First-principles data

shorted metal-ferroelectric-metal structure of Pca2_1 Hf0.5Zr0.5O2(001) with W(110) as top and bottom electrodes, 8-cation-plane film, ordered cation arrangement, bcc W electrodes strained in-plane to match the film, sharp interfaces, single domain, P referenced to the cubic fluorite phase and pointing up, O interstitial between cation planes 3 and 4 counted from the bottom, 1 per 79 Å², charge-neutral supercell by r²SCAN+rVV10 (remark: not checked against measurements) -> formation energy of the inserted oxygen atom relative to O2 at 0 K, uncorrected 1.39 eV, defect-induced Bader electron gain of the bottom electrode's own atoms -0.02, electron donation from the defect to the top electrode (TE) atoms by Bader partitioning -0.03, Bader charge of the added O -0.72 e